DFT results

| formula | space group | case | method | result |
|---|---|---|---|---|
| Ra2YMoO6 | Fm-3m | +1.5% biaxial strain in the (001) plane | GAM | DOS near E_F (about ±0.2 eV) 0.475 states/eV per atom; energy difference ΔE with respect to the unstrained lattice 4.811 meV atom⁻¹; mean in-plane stress σ_∥ (positive = tensile) 3.488 GPa |
| BaYbB₂O₆ | R-3 | - | SevenNet-0 (machine-learned potential) | single-crystal elastic constant C44 16.21 GPa; ν_H 0.362; longitudinal wave velocity of the polycrystalline aggregate 3.958 km s⁻¹; isotropic aggregate V_S 1.839 km s⁻¹; θ_D from elastic constants 249.6 K |